First-principles data

PtTe in R-3m, #166, isolated sheet, 4-layer / r2SCAN / density of states within about 0.2 eV of the Fermi level 0.452 states/eV per atom